First-principles data

PBEsol on HSE06 geometries predicts that Ti(i) in Si-I (charge +1, spin 3/2, about Td symmetry, nucleus: Ti with 10 Si at 2.47 to 2.77 Å, part of the defect and with the most spin) (remark: not checked against measurements) has an e²qQ/h of ⁴⁷Ti of 0.00 MHz.
CCSD(T)//ωB97X-D3(BJ) gives the gas-phase dissociative ionization e⁻ + GeMe(SiH3) → GeMe + SiH3⁺ + 2 e⁻ (remark: not checked against measurements) a thermochemical threshold at 0 K of 10.49 eV.
r2SCAN gives the (11-22) twin boundary in WC-type WC a d_min(C-C) of 2.61 Å, a closest C-W approach of 2.16 Å and a d_min(W-W) of 2.53 Å.
transition-state theory on optB88-vdW//r2SCAN+rVV10 gives (dimethylamino)trimethylsilane adsorbed on a-MoO3 surface (4.1 OH nm⁻²) representing the native oxide of molybdenum (in-plane cell area 1.46 nm²) (remark: not checked against measurements; a lower, reacted state exists; an electron probably moves on adsorption; one patch of a glass that a learned potential made; the adsorbed molecule is an ion) an activation energy for molecular desorption from the Arrhenius equation at 250 °C of 0.98 eV, a lg(k_des/s⁻¹), molecular desorption, T = 150 °C of 5.9, a lg(k_des/s⁻¹), molecular desorption, T = 250 °C of 8.2, a lg(k_des/s⁻¹), molecular desorption, T = 350 °C of 9.7 and a lg(k_des/s⁻¹), molecular desorption, T = 450 °C of 10.7.
harmonic transition-state theory on optB88-vdW//rev-vdW-DF2 gives decomposition of adsorbed CHC(CH)OH to adsorbed CHCOH and adsorbed CH on the Ni(111) surface (remark: the same calculation in rev-vdW-DF2 missed its lab check on barriers; the barrier may be too low, as DFT didn't follow the whole path) a log₁₀ of the forward rate constant kf (s⁻¹) at 200 °C of 4.4, a log₁₀ of the forward rate constant kf (s⁻¹) at 300 °C of 5.9, a log₁₀ of the forward rate constant kf (s⁻¹) at 400 °C of 6.9 and a base-10 logarithm of the per-site reverse rate constant in s⁻¹ at 300 °C and unit coverages of 4.3.
r2SCAN+rVV10 gives a top Ga atom (originally bonded to 5 F) carrying 3 Cl (the surface has 3 F fewer) on amorphous GaF3 (1.39 nm² slab cell) (remark: one site of one small amorphous model) a q_Bader(Ga) of 1.86 e, a Q_Bader(ligands, total) of -1.60 e, a Ga atom outward displacement of 0.22 Å, a shortest bond distance from the Ga atom to the surface of 1.84 Å and a CN of Ga to the surface (remaining bonds, excluding ligands) of 2.
r2SCAN on r2SCAN+rVV10 geometries gives V_O at the 180° (010) domain wall in orthorhombic Pca2_1 HfO2 (with the tetragonal pattern kept and the polar layers in register, at -1% biaxial strain across the polar axis, charge +2, defect at (0.25, 0.75, 0.25) of the non-polar parent's cell, 3-fold O site, one defect per 53 Å² of wall) (remark: not checked against measurements; uncorrected for its images' field, which can attract the wall) an absolute value of the defect energy difference between the two domains of 0.021 eV.
r2SCAN predicts that Ti at the Σ13 (320)[001] symmetric tilt grain boundary in fcc Cu (Cu-site substitution, d = 3.4 Å from the GB plane, GB area per solute 0.69 nm²) (remark: this method missed its lab check) has a segregation energy relative to a substitutional site in bulk Cu (negative = favorable segregation) of 0.04 eV.
RPBE on r2SCAN+rVV10 geometries predicts that one Ti atom on free-standing pristine monolayer 1H-MoS2, at 4% biaxial tension (remark: the same calculation in r2SCAN+rVV10 missed its lab check; may not be converged) has a −ΔE_ads at the most stable site, relative to the free atom of 2.28 eV and a transition-state energy for penetration relative to the free atom of -1.43 eV.
r2SCAN gives an O vacancy (charge +1; the missing O was bonded to 1 In, 1 Ga and 1 Zn; nearest metals In at 2.3 Å, Zn at 2.3 Å, Ga at 2.6 Å, Zn at 3.2 Å and Zn at 3.4 Å) in amorphous InGaZnO4 with a low mass density of 5.53 g cm⁻³ (remark: not checked against measurements; a learned potential made the glass; it may ionize in a larger cell) an overall ESR hyperfine broadening from In, Ga and H nuclei (standard deviation σ) of 532.5 mT, a square root of the second central moment of the full EPR spectrum due to In, Ga and H hyperfine interactions without the nucleus contributing most of 25.1 mT and a spin PR (fraction of the ~170-atom supercell) of 0.034.
scalar-relativistic r2SCAN gives an isolated system of one neutral potassium atom and one neutral bismuth atom (lowest state found, φ defined by V(r) = (Z_1Z_2e²/4πε_0r)φ(r)) (remark: not checked against measurements; lacks spin-orbit coupling, which matters here) a screening function of the repulsive pair potential at 3 Å of -0.000120.
vdW-DF2 predicts that octafluorocyclobutane adsorbed on bare cubic TaN(100), distorted (coverage 0.65 per nm², reacted: split into C4F6 (on Ta) and 2 × F (on Ta), 2 C-F bonds opened) (remark: the thin slab distorts; the surface is metastable, as it has a lower form) has a minimum F-Ta distance between adsorbate F and surface Ta of 1.96 Å.